First-principles data

| Formula | Space group | Method | Calculated absorption onset relative to the band gap [eV] | Direct absorption edge (α = 10 μm⁻¹) [eV] | Optical absorption coefficient for vertical transitions at a wavelength of 589 nm [per μm] | Ideal solar conversion efficiency of a 0.5 micron thick PV cell without phonon-assisted absorption [%] |
|---|---|---|---|---|---|---|
| K2YSbSe4 | P2/m | r2SCAN+rVV10 shifted to the HSE06 gap | 0.19 | 2.77 | 0.72 | 17.3 |
| Rb2WSCl5 | I4mm | r2SCAN+U+rVV10 shifted to the HSE06 gap | 0.37 | 2.89 | 0.00 | 12.5 |